Formula	Theory	Remark	Segregation energy from its most stable site in bulk Rh (negative if bound) [eV]
S diffusion along the Σ5 (210)[001] symmetric tilt grain boundary in fcc Rh	GGA-PBEsol	the same calculation in r2SCAN missed its lab check	-1.81